The reaction [C4H8S]H* + RuO4 → [C4H8S]ORuO2(OH)* at a full inhibitor layer of butanethiol (bound by BuSH → C4H9S* + ½ H2; 5.7 per nm²) on Ru (0001), bare (1.57 nm² cell, gas at 10 Pa) was studied in transition-state theory on rev-vdW-DF2//r2SCAN+rVV10 (remark: not checked against measurements; each molecule is taken to wait as the bound ion; the adsorbed precursor is ionized, so this holds only at about one per cell; with estimated vibrations), where its log10 of the net rate per site in s⁻¹, ignoring competing reactions (150 °C) equals -4.4, its log10 of the net rate per site in s⁻¹, ignoring competing reactions (250 °C) equals -3.5 and its log10 of the net rate per site in s⁻¹, ignoring competing reactions (350 °C) equals -2.9. Within transition-state theory on ωB97M-V//r2SCAN+rVV10, the reaction N-H* + butanal → N-(butanal·H)* on amorphous Si<sub>3</sub>N<sub>4</sub> with 4.3 NH<sub>2</sub> and 4.3 NH per 100 Å² of surface (1.16 nm² cell, gas at 10 Pa) (remark: r2SCAN+rVV10 missed its lab check on sticking probabilities; includes a surface proton's move; its edge-sharing tetrahedra may be unusually reactive; one patch of a glass that a learned potential made; the product can fall back, so it assumes a further step that takes 1 s; the slab has a lower form; with estimated vibrations) is found to have a log10 of the net rate per site in s⁻¹, ignoring competing reactions (150 °C) of -14.9, a log10 of the net rate per site in s⁻¹, ignoring competing reactions (250 °C) of -14.9, a log10 of the net rate per site in s⁻¹, ignoring competing reactions (350 °C) of -14.8 and a log10 of the net rate per site in s⁻¹, ignoring competing reactions (450 °C) of -14.8. The reaction Ru(C5H5)* + H2 → RuH(C5H5)* + H* (with that H on an atom that held the fragment) on amorphous SiO2 with 4.1 OH per nm², carrying the product of O-H* + RuCp2 → O-Ru(C5H5)* + CpH (1.45 nm² cell, gas at 10 Pa) was studied in transition-state theory on ωB97M-V//r2SCAN+rVV10 (remark: not checked against measurements; one patch of a glass that a learned potential made; the precursor's own reaction is doubtful; the product can fall back, so it assumes a further step that takes 1 s; the slab has a lower form), where its log10 of the net rate per site in s⁻¹, ignoring competing reactions (150 °C) equals -17.0, its log10 of the net rate per site in s⁻¹, ignoring competing reactions (250 °C) equals -15.8, its log10 of the net rate per site in s⁻¹, ignoring competing reactions (350 °C) equals -15.0 and its log10 of the net rate per site in s⁻¹, ignoring competing reactions (450 °C) equals -14.4. The reaction O-[C5H13O2Si]* + Hf(OtBu)4 → O-Hf(OtBu)3* + [C5H13O2Si]OtBu* (Hf(OtBu)4 = tetrakis(tert-butoxo)hafnium) at a full inhibitor layer of trimethoxy(propyl)silane (bound by Si(nPr)(OMe)3 + H* → SiC5H13O2* + CH4O; 2.5 per nm²) on a-HfO<sub>2</sub> slab with 6.7 surface OH per nm² (1.19 nm² cell, gas at 10 Pa) was studied in transition-state theory on optB88-vdW//r2SCAN+rVV10 (remark: not checked against measurements; a higher saddle may lie on the way; an unconfirmed saddle; crowded by its periodic images; one patch of a glass that a learned potential made; other bonds change too; the product can fall back, so it assumes a further step that takes 1 s; with estimated vibrations), where its log10 of the net rate per site in s⁻¹, ignoring competing reactions (150 °C) equals -32.1, its log10 of the net rate per site in s⁻¹, ignoring competing reactions (250 °C) equals -30.0 and its log10 of the net rate per site in s⁻¹, ignoring competing reactions (350 °C) equals -28.6. The reaction Hf(NMe2)4 → Hf(NMe2)3* + NMe2* (Hf(NMe2)4 = tetrakis(dimethylamido)hafnium) at a full inhibitor layer of butylamine (bound by BuNH2 → C4H10N* + ½ H2; 6.1 per nm²), less one molecule per cell, on W (110), bare (1.48 nm² cell, gas at 10 Pa) was studied in transition-state theory on r2SCAN+rVV10 (remark: not checked against measurements; from a constrained structure, not a true saddle; the final products' energy is unknown; with estimated vibrations), where its log10 of the net rate per site in s⁻¹, ignoring competing reactions (150 °C) equals -75.2, its log10 of the net rate per site in s⁻¹, ignoring competing reactions (250 °C) equals -62.1 and its log10 of the net rate per site in s⁻¹, ignoring competing reactions (350 °C) equals -53.3. The reaction Ru(C6H6)(chd) → Ru(C6H6)* + chd (Ru(C6H6)(chd) = (benzene)(1,3-cyclohexadiene)ruthenium) on amorphous WO<sub>3</sub> with 4.1 OH/nm² (model of the native oxide on W) (1.46 nm² cell, gas at 10 Pa) was studied in transition-state theory on optB88-vdW//r2SCAN+rVV10 (remark: r2SCAN+rVV10 missed its lab check on sticking probabilities; a lower path may exist; from a constrained structure, not a true saddle; its electronic state is in doubt; may be too low, as electrons probably enter the slab's coarsely sampled conduction band; one patch of a glass that a learned potential made; with estimated vibrations), where its log10 of the net rate per site in s⁻¹, ignoring competing reactions (150 °C) equals -6.8, its log10 of the net rate per site in s⁻¹, ignoring competing reactions (250 °C) equals -5.8, its log10 of the net rate per site in s⁻¹, ignoring competing reactions (350 °C) equals -5.1 and its log10 of the net rate per site in s⁻¹, ignoring competing reactions (450 °C) equals -4.5. Within transition-state theory on HSE06-D3(BJ)//r2SCAN+rVV10, the reaction [C2H3O2]* + AlMe2(OiPr) → Me* + [C2H3O2]AlMe(OiPr)* (AlMe2(OiPr) = isopropoxodimethylaluminium) at a full inhibitor layer of acetic acid (bound by AcOH + OH* → C2H3O2* + H2O; 5.4 per nm²), less one molecule per cell, on a-Al<sub>2</sub>O<sub>3</sub> slab with 7.2 surface OH per nm² (1.11 nm² cell, gas at 10 Pa) (remark: not checked against measurements; an unconfirmed saddle; one patch of a glass that a learned potential made; the product can fall back, so it assumes a further step that takes 1 s; the reference layer relaxed to a lower form; the slab has a lower form; with estimated vibrations) is found to have a log10 of the net rate per site in s⁻¹, ignoring competing reactions (150 °C) of -14.9, a log10 of the net rate per site in s⁻¹, ignoring competing reactions (250 °C) of -14.0 and a log10 of the net rate per site in s⁻¹, ignoring competing reactions (350 °C) of -14.5. Within transition-state theory on rev-vdW-DF2//r2SCAN+rVV10, the reaction [C5HF6O2]* + MoCl5 → Cl* + [C5HF6O2]MoCl4* at a full inhibitor layer of hexafluoroacetylacetone (enol) (bound by Hhfac → C5HO2F6* + ½ H2; 2.8 per nm²) on pristine (100) surface of TiN (1.78 nm² cell, gas at 10 Pa) (remark: not checked against measurements; from a constrained structure, not a true saddle; the adsorbed precursor is ionized, so this holds only at about one per cell; the final products' energy is unknown; with estimated vibrations) is found to have a log10 of the net rate per site in s⁻¹, ignoring competing reactions (250 °C) of -33.2, a log10 of the net rate per site in s⁻¹, ignoring competing reactions (400 °C) of -26.3 and a log10 of the net rate per site in s⁻¹, ignoring competing reactions (550 °C) of -21.9. The reaction Hacac → acac* + H* (by O-H scission; Hacac = acetylacetone (enol)) on Cu (111), bare (0.88 nm² cell, gas at 10 Pa) was studied in transition-state theory on rev-vdW-DF2//r2SCAN+rVV10 (remark: this method missed its lab check on sticking probabilities; assumes that the H is carried off), where its log10 of the net rate per site in s⁻¹, ignoring competing reactions (150 °C) equals -4.7, its log10 of the net rate per site in s⁻¹, ignoring competing reactions (250 °C) equals -3.8, its log10 of the net rate per site in s⁻¹, ignoring competing reactions (350 °C) equals -3.1 and its log10 of the net rate per site in s⁻¹, ignoring competing reactions (450 °C) equals -2.5.